formula	case	method	remark	E_seg vs. substitutional solute in bulk NiSi₂ (E_seg < 0: segregation favored) [eV]
Mn substituting for Si at the Σ5 (210)[001] symmetric tilt grain boundary in fluorite NiSi₂	solute swapped for a Si atom 2.4 Å from the plane of the boundary, one per 1.30 nm² of boundary area	r²SCAN	not checked against measurements	0.09
Ru substituting for Ni at the coincidence interface of Si-terminated NiSi2(111) with O-terminated α-quartz SiO2(0001)	substituting on the most open Ni site, one solute atom per 0.88 nm², matched at 7:4 surface cells, rotated by 19.1°, SiO2 strained by 2.4% and 2.4%	r²SCAN	not checked against measurements; an idealized interface, with no sites tried inside the SiO2; the partner has distorted	0.71
P replacing Si at the NiSi₂(111)/TiN(111) coincidence interface (Si-terminated NiSi₂, N-terminated TiN)	solute occupying an Si site 3.0 Å from the interface plane, one per 0.88 nm², surface cells matched 7:12, rotated by 10.9°, TiN strained -2.8% and -2.8%	r²SCAN	not checked against measurements; an idealized interface, with no sites tried inside the TiN	-0.43